DFT results

Within r2SCAN meta-GGA, a niobium substitutional on hafnium adjacent to interstitial nitrogen in monoclinic HfO<sub>2</sub> (q = +2) is found to have an atoms-in-molecules (AIM) charge of one oxygen atom 3.7 Å from the defect's center of -1.34 e.